Calculated properties

| Formula | Symmetry | System | Theory | Remark | Result |
|---|---|---|---|---|---|
| amorphous In-Zn oxide (In:Zn = 2:1) | - | In atom (bonded to 5 O; to 6 O without the defect; 2.61 Å from the defect) at an O vacancy (charge +2; the missing O was bonded to 3 In and 1 Zn; nearest metals In at 2.3 Å, In at 2.5 Å, In at 2.6 Å, In at 2.8 Å and Zn at 2.9 Å) | r²SCAN | such values missed their lab check, which had only other elements; a learned potential made the glass; includes a lasting rearrangement of the glass | quadrupole coupling C_Q of ¹¹⁵In 193 MHz; field-gradient asymmetry η 0.58 |
| tetragonal (P42/nmc) Hf0.75Zr0.25O2 with Sr on 6.25% of the cation sites and compensating vacancies on 3.12% of the O sites | - | stress-free, one quasi-random Hf23Zr7Sr2O62 cell | DFT-LDA | the same calculation in r2SCAN+rVV10 missed its lab check; the tetragonal cell is distorted, and is tetragonal only on average | energy relative to the polar Pca21 phase -25.8 meV per formula unit |
| non-crystalline InGaZnO$_{4}$ | - | In atom (bonded to 5 O; 3.20 Å from the defect) at an O vacancy holding one H (charge -1; as H on metal; the missing O was bonded to 3 In; nearest metals In at 1.7 Å, In at 1.8 Å, In at 2.2 Å, Zn at 3.1 Å and In at 3.2 Å) | r²SCAN | such values missed their lab check, which had only other elements; a learned potential made the glass; it may ionize in a larger cell; metals trap two of the electrons, and in HSE06 such forms are almost never as stable as charge +1; the sign means little, as η is near 1 | quadrupole coupling C_Q of ¹¹⁵In -195 MHz; field-gradient asymmetry η 0.96 |
| gas-phase protolysis Ni(tmeda)ClF + HF → Ni(tmeda)F2 + HCl | - | tmeda: tetramethylethylenediamine | collision-limit rate theory on r2SCAN-D4//ωB97X-D3(BJ) | the same calculation in ωB97M-V missed its lab check on rates; no saddle was found, and the real rate may be far lower | log10 of an upper bound on the rate constant in cm³ molecule⁻¹ s⁻¹ (100 °C, high-pressure limit) -17.3; log10 of an upper bound on the rate constant in cm³ molecule⁻¹ s⁻¹ (200 °C, high-pressure limit) -15.5; log10 of an upper bound on the rate constant in cm³ molecule⁻¹ s⁻¹ (300 °C, high-pressure limit) -14.4; log10 of an upper bound on the rate constant in cm³ molecule⁻¹ s⁻¹ (400 °C, high-pressure limit) -13.6 |
| bare (10$\bar{1}$0) surface of wurtzite ZnO | - | ligand transfer O* + SOBr2 → O-SOBr* + Br*, which hands Br to a top Zn atom (originally bonded to 3 O), 1.34 nm² surface cell | rev-vdW-DF2//r2SCAN+rVV10 | not checked against measurements | reaction energy (from the separated reactants to the product, at the best site found) -2.72 eV |
| SiO$_{2}$ (amorphous, surface OH: 4.1 nm⁻²) | - | band of the bend of OH bonded to Si (mixed with the Si-O stretch of OH bonded to Si; motion of the slab's own bonds; one mode per cell) at the reacting site after the step O-H* + O-Ru(EtCp)* → (O)2Ru* + EtCpH (earlier: Ru(EtCp)(dmpd) binds at O-H and loses dmpd as Hdmpd; dmpd = 2,4-dimethylpentadienyl), cell area 1.5 nm² | GGA-PBEsol | such values missed their lab check in r2SCAN+rVV10; one small patch, and a learned potential made the glass; the product may have lower forms | harmonic wavenumber 810 cm-1 |
| Co | Fm-3m | adsorbed atomic O on the (111) surface, unreconstructed, with the B step (close-packed, with a triangular microfacet), on the vicinal (332) surface with terraces 11.3 Å wide, one O per 7.3 Å of step | r2SCAN+rVV10 on rescaled PBEsol geometries | this method missed its lab check; a single point with large forces left, so relaxing it would change the energy | binding energy to the step (from its best terrace site to its best step site, positive if it gathers at steps) 0.37 eV; change in the step energy per length (on moving the O from the terrace to the step) -50 meV/Å; log10 of the ratio of its best step site's occupancy to its best terrace site's (dilute Boltzmann estimate at 25 °C) 6.3; log10 of the ratio of its best step site's occupancy to its best terrace site's (dilute Boltzmann estimate at 200 °C) 4.0; log10 of the ratio of its best step site's occupancy to its best terrace site's (dilute Boltzmann estimate at 400 °C) 2.8 |
| rhombohedral LaAlO$_{3}$ | R$\bar{3}$c | Ag$_\text{Al}$ defect | HSE | - | emission width at 300 K (hole capture at charge -2) 0.78 eV |
| gallium zinc oxide (amorphous, 2 Ga per 1 Zn) | - | O atom (bonded to 2 Ga and 1 Zn; to 3 Ga without the defect; 2.49 Å from the defect) at interstitial H (charge -1; as a hydroxyl; nearest metals Zn at 2.3 Å, Ga at 2.4 Å, Zn at 2.9 Å, Ga at 2.9 Å and Ga at 3.1 Å) | r²SCAN | such values missed their lab check; a learned potential made the glass; metals trap two of the electrons; includes a lasting rearrangement of the glass; the sign means little, as η is near 1 | quadrupole coupling C_Q of ¹⁷O -4.27 MHz; field-gradient asymmetry η 0.95 |
| alpha-Al$_{2}$O$_{3}$ | - | Sc$_\text{Al}$ defect, total magnetization (μB): 0 for q = 0, 1 for q = -1 | r²SCAN | such energies were too low in their lab check | vertical photoionization energy (electron release from charge -1) 1.37 eV; vertical emission energy if radiative (hole capture at charge -1) 5.78 eV |
| HfZrO$_{4}$ | Pc | N$_\text{i}$ defect, M$_{tot}$ = 1 μ_B at q = +2, M$_{tot}$ = 0 μ_B at q = +1, metastable state at q = +1 | DD-r2SCAN | such values missed their lab check | relaxation energy (charge +2, from the geometry of charge +1) 1.54 eV; Huang Rhys factor (charge +2, from the geometry of charge +1) 39; effective phonon energy (charge +2, along the +2/+1 configuration coordinate) 35 meV; relaxation energy (charge +1, from the geometry of charge +2) 1.85 eV; Huang Rhys factor (charge +1, from the geometry of charge +2) 36; effective phonon energy (charge +1, along the +2/+1 configuration coordinate) 48 meV |
| gaseous Te(SiH3)2 | - | name: bis(silyl)tellurium | G0W0@ωB97X-D3(BJ)//ωB97X-D3(BJ) | not checked against measurements | binding energy of occupied level 2 (counted from the highest, with levels of like energy grouped) 10.3 eV; binding energy of occupied level 3 (counted from the highest, with levels of like energy grouped) 10.8 eV; binding energy of occupied level 4 (counted from the highest, with levels of like energy grouped) 12.7 eV; binding energy of occupied level 5 (counted from the highest, with levels of like energy grouped) 13.2 eV; binding energy of occupied level 6 (counted from the highest, with levels of like energy grouped) 17.1 eV; binding energy of occupied level 7 (counted from the highest, with levels of like energy grouped) 18.1 eV |
| clean Mo(110) | - | surface Mo atom (bonded to 10 Mo, and to 2 C and Mo of the adsorbate; 0.2 Å above the adsorbate-free surface's top heavy atom; one of 3 alike) beside intact adsorbed Mo(C6H6)2, surface concentration Γ = 0.89 nm⁻² | r2SCAN+rVV10 | partly dissociated, with a bond stretched by over 18% | shortest bond length Mo-Mo 2.67 Å; longest bond length Mo-Mo 3.40 Å; shortest bond length Mo-C (to the adsorbate) 2.51 Å; longest bond length Mo-C (to the adsorbate) 2.52 Å; bond length Mo-Mo (to the adsorbate) 2.62 Å |
| reaction Ru(acac)2(CO)2* → Ru(acac)2(CO)* + CO* on Ru(0001) precovered with 5.7 CO per nm² | - | 1.59 nm² cell, acac: acetylacetonate | optB88-vdW//rev-vdW-DF2 | the same calculation in rev-vdW-DF2 missed its lab check on clean surfaces' barriers | activation barrier from the adsorbed reactant 0.29 eV |
| monoclinic ZrO$_{2}$ | - | (H$_\text{i}$ + Y$_\text{Zr}$) complex, charge +1, spin 1/2, about C1 symmetry, nucleus: Zr with 7 O at 2.06 to 2.31 Å, 2.13 Å from the atom with the most spin | DD-PBE0 on HSE06 geometries | a lower, rearranged state exists; the isotropic part is numerically unsure by about 3 MHz; the isotropic part lacks core polarization | isotropic ⁹¹Zr hyperfine coupling a 7.36 MHz |
| post-reaction complex for the gas-phase ligand metathesis Nb(CH3O)5 + AlCl3 → Nb(CH3O)4Cl + Al(CH3O)Cl2 | - | in the singlet electronic state | ωB97X-D3(BJ) | - | Al-O distance (bond that the reaction forms) 1.79 Å; Al-O Mayer bond order (bond that the reaction forms) 0.74 |